Relaxed structures from a DFT study of CH3 adsorbed on Al-terminated RuAl(100) precovered with 6.5 CH3 per nm²

They can include metastable forms and reference structures, such as a clean host or a free molecule. Learned potentials proposed many of the starting structures, and made any amorphous part.

A slab (Al48C8H24Ru36), relaxed in rev-vdW-DF2 with the first 48 atoms held:
116
Lattice="10.7907 0 0 -4.1503 9.9606 0 0 0 25" pbc="T T F"
Al 0 0 6
Al 4.15 0.83 6
Al 8.3 1.66 6
Al 1.66 2.49 6
Al 5.81 3.32 6
Al -0.83 4.15 6
Al 3.32 4.98 6
Al 7.471 5.81 6
Al 0.83 6.64 6
Al 4.98 7.471 6
Al -1.66 8.3 6
Al 2.49 9.131 6
Ru 2.075 0.415 7.496
Ru 6.225 1.245 7.496
Ru -0.415 2.075 7.496
Ru 3.735 2.905 7.496
Ru 7.886 3.735 7.496
Ru 1.245 4.565 7.496
Ru 5.395 5.395 7.496
Ru -1.245 6.225 7.496
Ru 2.905 7.056 7.496
Ru 7.055 7.886 7.496
Ru 0.415 8.716 7.496
Ru 4.565 9.546 7.496
Al 0 0 8.993
Al 4.15 0.83 8.993
Al 8.3 1.66 8.993
Al 1.66 2.49 8.993
Al 5.81 3.32 8.993
Al -0.83 4.15 8.993
Al 3.32 4.98 8.993
Al 7.471 5.81 8.993
Al 0.83 6.64 8.993
Al 4.98 7.471 8.993
Al -1.66 8.3 8.993
Al 2.49 9.131 8.993
Ru 2.075 0.415 10.489
Ru 6.225 1.245 10.489
Ru -0.415 2.075 10.489
Ru 3.735 2.905 10.489
Ru 7.886 3.735 10.489
Ru 1.245 4.565 10.489
Ru 5.395 5.395 10.489
Ru -1.245 6.225 10.489
Ru 2.905 7.056 10.489
Ru 7.055 7.886 10.489
Ru 0.415 8.716 10.489
Ru 4.565 9.546 10.489
Al 10.778 0.014 11.988
Al 4.132 0.845 11.994
Al 8.281 1.63 11.98
Al 1.682 2.473 11.972
Al 5.828 3.314 11.989
Al -0.832 4.147 11.971
Al 3.304 4.987 11.984
Al 7.446 5.824 11.972
Al 0.849 6.67 11.975
Al 5.001 7.459 11.994
Al -1.648 8.288 11.984
Al 2.491 9.132 12.012
Ru 2.07 0.342 13.53
Ru 6.162 1.231 13.548
Ru -0.42 2.089 13.483
Ru 3.797 2.945 13.523
Ru 7.901 3.735 13.483
Ru 1.229 4.563 13.474
Ru 5.33 5.363 13.53
Ru -1.241 6.208 13.474
Ru 2.969 7.067 13.538
Ru 7.068 7.958 13.523
Ru 0.4 8.78 13.538
Ru 4.577 9.481 13.548
Al 8.279 1.627 14.724
Al 1.69 2.469 14.701
Al 7.44 5.83 14.701
Al 0.85 6.671 14.713
Al -0.016 0.073 15.089
Al 4.079 0.886 15.104
Al 5.885 3.333 15.089
Al -0.827 4.153 15.057
Al 3.239 4.97 15.087
Al 5.059 7.427 15.103
Al -1.639 8.22 15.086
Al 2.485 9.123 15.097
C -0.809 4.179 17.05
C 2.84 4.883 17.047
C -1.565 7.817 17.046
C -0.037 0.425 17.058
C 3.806 1.112 17.07
C 6.216 3.447 17.058
C 5.37 7.265 17.07
C 2.418 9.026 17.088
H 0.697 1.206 17.326
H 3.275 2.059 17.272
H 2.071 4.118 17.252
H 6.642 4.43 17.329
H -1.978 6.815 17.251
H 6.446 7.129 17.275
H 9.765 0.794 17.387
H 6.947 2.685 17.385
H -0.228 5.027 17.447
H 2.426 5.84 17.413
H -0.522 7.8 17.412
H 3.198 0.303 17.498
H -0.367 3.26 17.469
H 8.965 4.26 17.468
H 4.847 6.401 17.501
H 2.863 8.091 17.456
H 1.381 9.065 17.453
H 4.748 1.154 17.634
H 5.055 8.158 17.628
H 2.961 9.855 17.574
H 5.316 3.309 17.671
H 3.708 4.646 17.678
H -2.115 8.529 17.677
H -3.956 9.505 17.671

A slab (Al48C8H24Ru36), relaxed in rev-vdW-DF2 with the first 48 atoms held:
116
Lattice="10.7907 0 0 -4.1503 9.9606 0 0 0 25" pbc="T T F"
Al 0 0 6
Al 4.15 0.83 6
Al 8.3 1.66 6
Al 1.66 2.49 6
Al 5.81 3.32 6
Al -0.83 4.15 6
Al 3.32 4.98 6
Al 7.471 5.81 6
Al 0.83 6.64 6
Al 4.98 7.471 6
Al -1.66 8.3 6
Al 2.49 9.131 6
Ru 2.075 0.415 7.496
Ru 6.225 1.245 7.496
Ru -0.415 2.075 7.496
Ru 3.735 2.905 7.496
Ru 7.886 3.735 7.496
Ru 1.245 4.565 7.496
Ru 5.395 5.395 7.496
Ru -1.245 6.225 7.496
Ru 2.905 7.056 7.496
Ru 7.055 7.886 7.496
Ru 0.415 8.716 7.496
Ru 4.565 9.546 7.496
Al 0 0 8.993
Al 4.15 0.83 8.993
Al 8.3 1.66 8.993
Al 1.66 2.49 8.993
Al 5.81 3.32 8.993
Al -0.83 4.15 8.993
Al 3.32 4.98 8.993
Al 7.471 5.81 8.993
Al 0.83 6.64 8.993
Al 4.98 7.471 8.993
Al -1.66 8.3 8.993
Al 2.49 9.131 8.993
Ru 2.075 0.415 10.489
Ru 6.225 1.245 10.489
Ru -0.415 2.075 10.489
Ru 3.735 2.905 10.489
Ru 7.886 3.735 10.489
Ru 1.245 4.565 10.489
Ru 5.395 5.395 10.489
Ru -1.245 6.225 10.489
Ru 2.905 7.056 10.489
Ru 7.055 7.886 10.489
Ru 0.415 8.716 10.489
Ru 4.565 9.546 10.489
Al 4.152 0.832 11.97
Al 8.282 1.666 11.988
Al 1.638 2.508 11.972
Al 5.83 3.35 11.98
Al -0.811 4.135 11.993
Al 3.333 4.965 11.988
Al 7.47 5.809 12.012
Al 0.818 6.654 11.984
Al 4.959 7.482 11.993
Al -1.68 8.271 11.975
Al 2.515 9.117 11.972
Al -4.134 9.955 11.984
Ru 2.093 0.417 13.475
Ru 6.209 1.245 13.483
Ru -0.478 2.035 13.523
Ru 3.741 2.89 13.483
Ru 7.95 3.75 13.548
Ru 1.25 4.64 13.529
Ru 5.384 5.461 13.548
Ru -1.23 6.16 13.538
Ru 2.893 6.982 13.523
Ru 6.99 7.874 13.538
Ru 0.41 8.733 13.475
Ru 4.633 9.579 13.53
Al 1.629 2.512 14.699
Al 5.833 3.354 14.723
Al -1.681 8.268 14.712
Al 2.522 9.11 14.699
Al 0.082 0.011 15.087
Al 4.148 0.827 15.057
Al 8.225 1.647 15.089
Al -0.759 4.094 15.104
Al 3.336 4.906 15.089
Al 7.475 5.817 15.096
Al 0.809 6.721 15.087
Al 4.901 7.515 15.104
C 0.48 0.099 17.048
C 0.737 7.122 17.048
C 4.129 0.798 17.05
C 7.892 1.53 17.058
C -0.487 3.869 17.071
C 3.357 4.554 17.058
C 7.538 5.91 17.088
C 4.589 7.678 17.072
H 7.466 0.548 17.329
H 1.244 0.868 17.256
H 0.051 2.926 17.275
H 2.616 3.782 17.33
H 3.513 7.812 17.276
H 1.152 8.123 17.255
H 7.163 2.294 17.385
H 4.343 4.177 17.386
H -0.305 7.138 17.415
H -3.255 9.105 17.416
H -0.593 9.904 17.445
H 5.145 0.729 17.47
H 3.675 1.711 17.469
H 0.11 4.683 17.501
H -2.218 5.863 17.457
H 7.097 6.847 17.457
H 5.112 8.542 17.503
H -1.433 3.818 17.628
H 6.987 5.083 17.569
H 4.906 6.785 17.628
H 10.398 0.333 17.675
H 8.794 1.669 17.669
H 3.136 5.44 17.668
H 1.287 6.407 17.675

A slab (Al48C8H24Ru36), relaxed in rev-vdW-DF2 with the first 48 atoms held:
116
Lattice="10.7907 0 0 -4.1503 9.9606 0 0 0 25" pbc="T T F"
Al 0 0 6
Al 4.15 0.83 6
Al 8.3 1.66 6
Al 1.66 2.49 6
Al 5.81 3.32 6
Al -0.83 4.15 6
Al 3.32 4.98 6
Al 7.471 5.81 6
Al 0.83 6.64 6
Al 4.98 7.471 6
Al -1.66 8.3 6
Al 2.49 9.131 6
Ru 2.075 0.415 7.496
Ru 6.225 1.245 7.496
Ru -0.415 2.075 7.496
Ru 3.735 2.905 7.496
Ru 7.886 3.735 7.496
Ru 1.245 4.565 7.496
Ru 5.395 5.395 7.496
Ru -1.245 6.225 7.496
Ru 2.905 7.056 7.496
Ru 7.055 7.886 7.496
Ru 0.415 8.716 7.496
Ru 4.565 9.546 7.496
Al 0 0 8.993
Al 4.15 0.83 8.993
Al 8.3 1.66 8.993
Al 1.66 2.49 8.993
Al 5.81 3.32 8.993
Al -0.83 4.15 8.993
Al 3.32 4.98 8.993
Al 7.471 5.81 8.993
Al 0.83 6.64 8.993
Al 4.98 7.471 8.993
Al -1.66 8.3 8.993
Al 2.49 9.131 8.993
Ru 2.075 0.415 10.489
Ru 6.225 1.245 10.489
Ru -0.415 2.075 10.489
Ru 3.735 2.905 10.489
Ru 7.886 3.735 10.489
Ru 1.245 4.565 10.489
Ru 5.395 5.395 10.489
Ru -1.245 6.225 10.489
Ru 2.905 7.056 10.489
Ru 7.055 7.886 10.489
Ru 0.415 8.716 10.489
Ru 4.565 9.546 10.489
Al 4.162 0.817 11.984
Al 8.302 1.662 12.012
Al 1.648 2.505 11.988
Al 5.792 3.335 11.993
Al -0.85 4.12 11.98
Al 3.342 4.963 11.972
Al 7.489 5.805 11.988
Al 0.829 6.638 11.97
Al 4.964 7.476 11.984
Al -1.685 8.314 11.972
Al 2.51 9.16 11.975
Al -4.129 9.949 11.993
Ru 2.087 0.489 13.523
Ru 6.211 1.31 13.538
Ru -0.403 2.01 13.548
Ru 3.731 2.83 13.53
Ru 7.821 3.721 13.548
Ru 1.239 4.581 13.483
Ru 5.459 5.435 13.523
Ru -1.229 6.226 13.483
Ru 2.887 7.053 13.475
Ru 6.988 7.852 13.53
Ru 0.42 8.698 13.474
Ru 4.631 9.557 13.538
Al -0.853 4.117 14.724
Al 3.351 4.959 14.7
Al -1.692 8.321 14.699
Al 2.511 9.162 14.712
Al 4.171 0.75 15.087
Al 8.296 1.653 15.096
Al 1.644 2.565 15.089
Al 5.74 3.376 15.104
Al 7.545 5.824 15.09
Al 0.832 6.644 15.057
Al 4.898 7.459 15.087
Al -4.071 9.917 15.105
C 4.243 0.345 17.048
C 4.502 7.367 17.048
C 8.233 1.558 17.088
C 1.627 2.918 17.058
C 5.472 3.598 17.072
C 7.879 5.943 17.059
C 0.848 6.674 17.051
C -3.762 9.758 17.073
H 2.365 3.695 17.326
H 4.931 4.537 17.28
H 3.743 6.593 17.256
H -2.493 6.929 17.329
H -0.328 9.307 17.254
H -2.688 9.608 17.279
H 5.285 0.323 17.414
H 0.64 3.289 17.388
H 8.614 5.185 17.385
H 1.434 7.519 17.445
H 4.08 8.319 17.417
H 8.68 0.624 17.457
H 7.198 1.599 17.456
H 4.882 2.779 17.504
H 1.284 5.754 17.472
H -0.168 6.763 17.468
H 6.492 8.905 17.508
H 0.084 0.698 17.623
H 8.779 2.389 17.57
H 6.42 3.653 17.625
H 3.696 1.063 17.677
H 1.856 2.034 17.668
H 6.979 5.799 17.67
H 5.377 7.139 17.674

A slab (Al48C8H24Ru36), relaxed in rev-vdW-DF2 with the first 48 atoms held:
116
Lattice="10.7907 0 0 -4.1503 9.9606 0 0 0 25" pbc="T T F"
Al 0 0 6
Al 4.15 0.83 6
Al 8.3 1.66 6
Al 1.66 2.49 6
Al 5.81 3.32 6
Al -0.83 4.15 6
Al 3.32 4.98 6
Al 7.471 5.81 6
Al 0.83 6.64 6
Al 4.98 7.471 6
Al -1.66 8.3 6
Al 2.49 9.131 6
Ru 2.075 0.415 7.496
Ru 6.225 1.245 7.496
Ru -0.415 2.075 7.496
Ru 3.735 2.905 7.496
Ru 7.886 3.735 7.496
Ru 1.245 4.565 7.496
Ru 5.395 5.395 7.496
Ru -1.245 6.225 7.496
Ru 2.905 7.056 7.496
Ru 7.055 7.886 7.496
Ru 0.415 8.716 7.496
Ru 4.565 9.546 7.496
Al 0 0 8.993
Al 4.15 0.83 8.993
Al 8.3 1.66 8.993
Al 1.66 2.49 8.993
Al 5.81 3.32 8.993
Al -0.83 4.15 8.993
Al 3.32 4.98 8.993
Al 7.471 5.81 8.993
Al 0.83 6.64 8.993
Al 4.98 7.471 8.993
Al -1.66 8.3 8.993
Al 2.49 9.131 8.993
Ru 2.075 0.415 10.489
Ru 6.225 1.245 10.489
Ru -0.415 2.075 10.489
Ru 3.735 2.905 10.489
Ru 7.886 3.735 10.489
Ru 1.245 4.565 10.489
Ru 5.395 5.395 10.489
Ru -1.245 6.225 10.489
Ru 2.905 7.056 10.489
Ru 7.055 7.886 10.489
Ru 0.415 8.716 10.489
Ru 4.565 9.546 10.489
Al 10.779 0.013 11.984
Al 4.129 0.842 11.993
Al 8.281 1.631 11.975
Al 1.685 2.476 11.972
Al 5.827 3.314 11.984
Al -0.829 4.153 11.97
Al 3.302 4.986 11.988
Al 7.448 5.828 11.972
Al 0.85 6.67 11.98
Al 4.999 7.455 11.993
Al -1.648 8.286 11.988
Al 2.489 9.129 12.012
Ru 2.063 0.341 13.523
Ru 6.159 1.234 13.538
Ru -0.42 2.092 13.474
Ru 3.803 2.938 13.53
Ru 7.903 3.737 13.475
Ru 1.229 4.565 13.483
Ru 5.332 5.356 13.523
Ru -1.239 6.21 13.483
Ru 2.97 7.07 13.548
Ru 7.06 7.96 13.53
Ru 0.403 8.781 13.548
Ru 4.58 9.48 13.538
Al 8.279 1.628 14.712
Al 1.692 2.47 14.699
Al 7.439 5.832 14.7
Al 0.853 6.674 14.723
Al -0.021 0.08 15.087
Al 4.071 0.874 15.105
Al 5.892 3.332 15.088
Al -0.832 4.146 15.057
Al 3.245 4.967 15.089
Al 5.051 7.415 15.105
Al -1.644 8.226 15.089
Al 2.495 9.137 15.096
C -0.095 0.484 17.048
C 6.288 3.422 17.049
C 3.761 1.034 17.073
C -0.849 4.115 17.051
C 2.911 4.848 17.058
C 5.323 7.19 17.072
C -1.627 7.874 17.058
C 2.557 9.23 17.088
H 2.687 1.184 17.279
H 0.321 1.484 17.254
H 2.496 3.861 17.33
H 7.052 4.191 17.256
H 5.859 6.248 17.276
H -2.363 7.096 17.326
H 9.653 0.502 17.413
H 6.703 2.468 17.418
H 9.358 3.268 17.444
H 2.172 5.604 17.383
H -0.639 7.505 17.389
H 6.258 0.202 17.459
H 4.298 1.887 17.508
H 0.167 4.028 17.468
H -1.287 5.034 17.472
H 5.92 8.005 17.502
H 3.593 9.192 17.456
H 4.063 0.133 17.624
H 4.377 7.141 17.629
H 2.014 8.397 17.569
H 5.415 3.657 17.674
H 3.811 4.998 17.67
H -1.858 8.758 17.668
H -3.697 9.729 17.677

A slab (Al48C7H21Ru36), relaxed in rev-vdW-DF2 with the first 48 atoms held:
112
Lattice="10.7907 0 0 -4.1503 9.9606 0 0 0 25" pbc="T T F"
Al 0 0 6
Al 4.15 0.83 6
Al 8.3 1.66 6
Al 1.66 2.49 6
Al 5.81 3.32 6
Al -0.83 4.15 6
Al 3.32 4.98 6
Al 7.471 5.81 6
Al 0.83 6.64 6
Al 4.98 7.471 6
Al -1.66 8.3 6
Al 2.49 9.131 6
Ru 2.075 0.415 7.496
Ru 6.225 1.245 7.496
Ru -0.415 2.075 7.496
Ru 3.735 2.905 7.496
Ru 7.886 3.735 7.496
Ru 1.245 4.565 7.496
Ru 5.395 5.395 7.496
Ru -1.245 6.225 7.496
Ru 2.905 7.056 7.496
Ru 7.055 7.886 7.496
Ru 0.415 8.716 7.496
Ru 4.565 9.546 7.496
Al 0 0 8.993
Al 4.15 0.83 8.993
Al 8.3 1.66 8.993
Al 1.66 2.49 8.993
Al 5.81 3.32 8.993
Al -0.83 4.15 8.993
Al 3.32 4.98 8.993
Al 7.471 5.81 8.993
Al 0.83 6.64 8.993
Al 4.98 7.471 8.993
Al -1.66 8.3 8.993
Al 2.49 9.131 8.993
Ru 2.075 0.415 10.489
Ru 6.225 1.245 10.489
Ru -0.415 2.075 10.489
Ru 3.735 2.905 10.489
Ru 7.886 3.735 10.489
Ru 1.245 4.565 10.489
Ru 5.395 5.395 10.489
Ru -1.245 6.225 10.489
Ru 2.905 7.056 10.489
Ru 7.055 7.886 10.489
Ru 0.415 8.716 10.489
Ru 4.565 9.546 10.489
Al 4.152 0.832 11.95
Al 8.291 1.668 11.986
Al 1.636 2.509 11.972
Al 5.832 3.353 11.979
Al -0.81 4.134 11.998
Al 3.331 4.974 11.986
Al 7.47 5.809 12.016
Al 0.819 6.645 11.983
Al 4.958 7.483 11.998
Al -1.682 8.268 11.976
Al 2.517 9.115 11.972
Al -4.141 9.952 11.983
Ru 2.068 0.41 13.474
Ru 6.236 1.251 13.48
Ru -0.474 2.037 13.532
Ru 3.737 2.917 13.48
Ru 1.249 4.636 13.539
Ru -1.232 6.158 13.547
Ru 2.893 6.986 13.532
Ru 6.988 7.872 13.547
Ru 0.413 8.707 13.474
Ru 4.629 9.576 13.539
Ru 7.952 3.752 13.556
Ru 5.385 5.463 13.556
Al 4.151 0.831 14.739
Al 1.628 2.513 14.705
Al 5.836 3.359 14.727
Al -1.685 8.263 14.72
Al 2.524 9.11 14.705
Al 0.065 0.008 15.094
Al 8.243 1.649 15.096
Al -0.758 4.092 15.115
Al 3.332 4.923 15.096
Al 7.475 5.816 15.107
Al 0.812 6.703 15.094
Al 4.899 7.515 15.115
C 0.517 0.094 17.049
C 0.718 7.154 17.049
C 7.847 1.53 17.057
C -0.502 3.868 17.086
C 3.374 4.511 17.057
C 7.532 5.902 17.1
C 4.593 7.665 17.086
H 1.304 0.85 17.226
H 1.113 8.17 17.226
H 7.307 0.594 17.29
H 0.071 2.946 17.292
H 2.717 3.654 17.291
H 3.522 7.838 17.292
H 7.193 2.362 17.377
H 4.394 4.227 17.377
H -0.328 7.16 17.404
H -3.225 9.092 17.404
H 0.057 4.703 17.53
H -2.226 5.853 17.473
H 7.088 6.837 17.473
H 5.148 8.503 17.529
H -1.452 3.776 17.631
H 6.979 5.073 17.576
H 4.874 6.753 17.631
H 10.464 0.348 17.708
H 8.735 1.558 17.704
H 3.059 5.343 17.704
H 1.276 6.472 17.708
